{"formula": "hydrogen substituting for oxygen (H_O) in a-InGaZnO₄ at a low density of 5.53 g/cm³", "case": "charge -1, with H bonded to Zn at 1.59 Å, Zn at 1.94 Å, and 2.79 Å from the nearest O", "xc": "r2SCAN", "remark": "a learned potential made the glass; this method's wavenumbers just missed their lab check", "highest-frequency H vibrational mode (harmonic) [cm^-1]": 1569, "Bader charge of H [e]": -0.40}
{"formula": "interstitial H in amorphous In-Ga-Zn oxide (In:Ga:Zn = 1:1:2)", "case": "charge -1, with H bonded to Zn at 1.74 Å, In at 2.04 Å, and 2.58 Å from the nearest O", "xc": "r2SCAN", "remark": "a learned potential made the glass; this method's wavenumbers just missed their lab check", "highest-frequency H vibrational mode (harmonic) [cm^-1]": 1283, "Bader charge of H [e]": -0.46}
{"formula": "interstitial H in a non-crystalline In-Ga-Zn mixed oxide (In:Ga:Zn = 2:1:1 by moles of metal)", "case": "charge -1, with H bonded to In at 1.74 Å, and 2.37 Å from the nearest O", "xc": "r2SCAN", "remark": "a learned potential made the glass; this method's wavenumbers just missed their lab check", "highest-frequency H vibrational mode (harmonic) [cm^-1]": 1732, "Bader charge of H [e]": -0.36}
{"formula": "interstitial H in a non-crystalline In-Ga-Zn mixed oxide (In:Ga:Zn = 1:3:2 by moles of metal)", "case": "charge -1, with H bonded to Ga at 1.64 Å, Zn at 1.76 Å, and 2.50 Å from the nearest O", "xc": "r2SCAN", "remark": "a learned potential made the glass; this method's wavenumbers just missed their lab check", "highest-frequency H vibrational mode (harmonic) [cm^-1]": 1720, "Bader charge of H [e]": -0.44}
{"formula": "interstitial H in a non-crystalline In-Ga-Sn mixed oxide (In:Ga:Sn = 4:1:1 by moles of metal)", "case": "charge -1, with H bonded to In at 1.76 Å, In at 2.32 Å, and 2.26 Å from the nearest O", "xc": "r2SCAN", "remark": "a learned potential made the glass; this method's wavenumbers just missed their lab check", "highest-frequency H vibrational mode (harmonic) [cm^-1]": 1688, "Bader charge of H [e]": -0.40}
{"formula": "O vacancy holding one H in amorphous In-Zn oxide (In:Zn = 1:1)", "case": "charge -1, with H bonded to In at 1.95 Å, In at 2.07 Å, and 2.81 Å from the nearest O", "xc": "r2SCAN", "remark": "a learned potential made the glass; this method's wavenumbers just missed their lab check", "highest-frequency H vibrational mode (harmonic) [cm^-1]": 1171, "Bader charge of H [e]": -0.49}
{"formula": "interstitial H in non-crystalline Ga-Zn oxide of metal ratio Ga:Zn = 2:1", "case": "charge -1, with H bonded to Ga at 1.56 Å, Ga at 2.13 Å, and 2.38 Å from the nearest O", "xc": "r2SCAN", "remark": "a learned potential made the glass; this method's wavenumbers just missed their lab check", "highest-frequency H vibrational mode (harmonic) [cm^-1]": 1938, "Bader charge of H [e]": -0.43}
{"formula": "hydrogen-occupied oxygen vacancy (one H) in a-In-Ga-Zn-O, metal atomic ratio In:Ga:Zn = 1:4:1", "case": "charge -1, with H bonded to Zn at 1.83 Å, In at 2.00 Å, Zn at 2.21 Å, and 2.62 Å from the nearest O", "xc": "r2SCAN", "remark": "a learned potential made the glass; this method's wavenumbers just missed their lab check", "highest-frequency H vibrational mode (harmonic) [cm^-1]": 1187, "Bader charge of H [e]": -0.51}
{"formula": "an O vacancy holding one H in amorphous In-Si oxide (In:Si = 5:1)", "case": "charge -1, with H bonded to In at 1.74 Å, In at 2.20 Å, and 2.76 Å from the nearest O", "xc": "r2SCAN", "remark": "a learned potential made the glass; this method's wavenumbers just missed their lab check", "highest-frequency H vibrational mode (harmonic) [cm^-1]": 1683, "Bader charge of H [e]": -0.40}
{"formula": "an O vacancy holding one H in amorphous In-Ga-Zn oxide (In:Ga:Zn = 2:3:1)", "case": "charge -1, with H bonded to Ga at 1.69 Å, Ga at 1.80 Å, and 2.36 Å from the nearest O", "xc": "r2SCAN", "remark": "a learned potential made the glass; this method's wavenumbers just missed their lab check", "highest-frequency H vibrational mode (harmonic) [cm^-1]": 1624, "Bader charge of H [e]": -0.49}
{"formula": "interstitial H in non-crystalline In-Zn oxide of metal ratio In:Zn = 2:1", "case": "charge -1, with H bonded to Zn at 1.61 Å, Zn at 1.74 Å, and 2.57 Å from the nearest O", "xc": "r2SCAN", "remark": "a learned potential made the glass; this method's wavenumbers just missed their lab check", "highest-frequency H vibrational mode (harmonic) [cm^-1]": 1590, "Bader charge of H [e]": -0.41}
{"formula": "O vacancy holding one H in amorphous In-Zn oxide (In:Zn = 1:3)", "case": "charge +1, with H bonded to Zn at 1.61 Å, Zn at 2.04 Å, In at 2.31 Å, and 2.66 Å from the nearest O", "xc": "r2SCAN", "remark": "a learned potential made the glass; this method's wavenumbers just missed their lab check", "highest-frequency H vibrational mode (harmonic) [cm^-1]": 1551, "Bader charge of H [e]": -0.44}
{"formula": "interstitial H in a non-crystalline In-Ga-Zn mixed oxide (In:Ga:Zn = 1:2:1 by moles of metal)", "case": "charge -1, with H bonded to Zn at 1.59 Å, Ga at 1.79 Å, and 2.53 Å from the nearest O", "xc": "r2SCAN", "remark": "a learned potential made the glass; this method's wavenumbers just missed their lab check", "highest-frequency H vibrational mode (harmonic) [cm^-1]": 1749, "Bader charge of H [e]": -0.45}
{"formula": "interstitial H in non-crystalline In-Ga oxide of metal ratio In:Ga = 1:2", "case": "charge -1, with H bonded to Ga at 1.57 Å, and 2.39 Å from the nearest O", "xc": "r2SCAN", "remark": "a learned potential made the glass; this method's wavenumbers just missed their lab check", "highest-frequency H vibrational mode (harmonic) [cm^-1]": 1912, "Bader charge of H [e]": -0.45}
{"formula": "an O vacancy holding one H in amorphous In-Ga-Zn oxide (In:Ga:Zn = 5:1:6)", "case": "charge -1, with H bonded to Zn at 1.73 Å, In at 1.81 Å, and 2.57 Å from the nearest O", "xc": "r2SCAN", "remark": "a learned potential made the glass; this method's wavenumbers just missed their lab check", "highest-frequency H vibrational mode (harmonic) [cm^-1]": 1582, "Bader charge of H [e]": -0.44}
{"formula": "interstitial H in amorphous Ga-Zn oxide (Ga:Zn = 1:2)", "case": "charge -1, with H bonded to Ga at 1.52 Å, Zn at 2.23 Å, and 2.11 Å from the nearest O", "xc": "r2SCAN", "remark": "a learned potential made the glass; this method's wavenumbers just missed their lab check", "highest-frequency H vibrational mode (harmonic) [cm^-1]": 2092, "Bader charge of H [e]": -0.36}